First-principles data

DFT (r2SCAN) gives Pt2ZrGa (Fm-3m) an absorption of a small sphere in water (400 to 700 nm) of 20 μm²/μm³ and an absorption of a small sphere in water (700 to 1350 nm) of 6.4 μm²/μm³. DFT (r2SCAN) gives tetragonal B$_{2}$RhW$_{2}$ (No. 127) an absorption of a small sphere in water (400 to 700 nm) of 8.8 μm²/μm³ and an absorption of a small sphere in water (700 to 1350 nm) of 4.3 μm²/μm³.